Calculated properties

Q: What does r²SCAN give for TaWReRu (F-43m)?
A: The theoretical density is 17.45 g/cm^3, the atomization energy per atom is 7.53 eV atom⁻¹ and the density of states at the Fermi energy is 0.80 per eV per atom.